Simulation summary

crystal & symmetry & functional & result & measured \\
\hline
LuAgS2 & #109 & HSE06 & calculated least direct gap 3.21 eV & - \\
MoP3S2 & #164 & r²SCAN+rVV10 & calculated least direct gap 1.64 eV & - \\
YRbSe2 & #194 & HSE06 & calculated least direct gap 3.27 eV & - \\
RbAgTiF6 & P312 & HSE06 & calculated least direct gap 4.66 eV & - \\
CrSO4 & #15 & PBE & calculated least direct gap 1.25 eV & - \\
KRb2CsS4 & #25 & HSE06 & calculated least direct gap 2.93 eV & - \\
bismuthyl fluoride & #63 & HSE06 & calculated least direct gap 4.79 eV & BiOF (P4/nmm): band gap = 3.4 eV \\
Ag2BaTiSe4 & I222 & PBE & calculated least direct gap 0.24 eV & - \\
CoMgF6 & #148 & r²SCAN+U & calculated least direct gap 2.11 eV & - \\
W3Se4Br4 & #156 & HSE06 & calculated least direct gap 1.54 eV & - \\
IrTeBr & #216 & PBE & calculated least direct gap 0.74 eV & - \\
Pb2Ag5O6 & #1 & r2SCAN & calculated least direct gap 0.33 eV & - \\
CsGeI2Cl & #8 & HSEsol & calculated least direct gap 1.42 eV; density 4.21 g/cm³; energy above competing phases 5 meV/atom & - \\
Lu2O2Te & P-3m1 & HSE06 & calculated least direct gap 1.16 eV & - \\
PtNa2I6 & #146 & HSE06 & calculated least direct gap 1.99 eV & - \\
dicalcium ferrite & #5 & r²SCAN+U+rVV10 & calculated least direct gap 3.13 eV & - \\
lithium selenoindate & #115 & HSE06 & calculated least direct gap 2.16 eV & LiInSe2 (orthorhombic, Pna21): band gap = 2.86 eV (direct) \\
AuAgS & #67 & HSE06 & calculated least direct gap 2.64 eV & - \\
BiNi3Y3Sb2 & #44 & r2SCAN & calculated least direct gap 0.79 eV & - \\
K3AuO & Pm-3m & r²SCAN+rVV10 & calculated least direct gap 0.71 eV & - \\
Ga4CdBaO8 & #44 & HSE06 & calculated least direct gap 4.07 eV; density 5.65 g/cm³; energy above competing phases 16 meV/atom & - \\
Cs2KYBr6 & Fm-3m & r²SCAN+rVV10 & calculated least direct gap 4.84 eV & - \\
actinium phosphide & #225 & PBE & calculated least direct gap 0.19 eV & - \\
Tl3NaSe4 & #97 & HSE06 & calculated least direct gap 1.68 eV & - \\